ScIrAl (space group P-62m) was studied in GGA-PBEsol, where its volumetric mass density equals 8.688 g/cm3, its average distance from each atom to its closest neighbor equals 2.637 Å, its cell parameter a equals 6.808 Å, its lattice parameter c equals 3.774 Å and its mean distance between the scandium site and the 15 closest atoms equals 3.101 Å.

Within GGA-PBEsol, Co2B (dicobalt boride) (space group I4/mcm) (+0.5% uniaxial strain along [110]) is found to have a cell parameter a of 4.910 Å, a lattice parameter c of 4.176 Å, a volumetric mass density of 8.491 g/cm3, an average distance from each atom to its closest neighbor of 2.101 Å, a shortest bond length from Co to its first coordination sphere of 2.103 Å and a maximum first-shell Co–neighbour separation r_max of 2.653 Å. In the lab, unstrained Co2B (CuAl2 type (C16), I4/mcm) shows a = 5.01, c = 4.21 Å. In the lab, unstrained Co2B (I4/mcm) shows a density of 8100 kg/m³, or 8.1 g/cm³.

CsPbSiO3F (space group P-6m2) (on the lattice of CsPbCO3F) was studied in GW (G0W0 from HSE06), where its calculated Eg^dir equals 5.838 eV.

CoNi6Sb (space group P4/mmm) (+1% biaxial strain in the (110) plane, other dimensions held) was studied in GAM, where its net magnetization equals 0.6 Bohr magnetons per atom.